Computed values

Crystal  Symmetry  Case  Functional  Result
Nb14RuPt  Cmmm  neutral Nb vacancy (site 4 of 6), 32-atom cell  r²SCAN  density of states N(E) averaged over approximately EF ± 0.4 eV 0.989 states/eV per atom
Sc₄AsS₃(100) surface  I4/mmm  7.8 Å film  r²SCAN+D3(BJ)-ATM  γ_surf 0.79 J/m^2
Sc6Ir3RhCu2  Cm  -  r²SCAN  computed band gap 0.00 eV
InGaS₂(010) surface  P2₁/m  11.0 Å film  HISS  EA 3.43 eV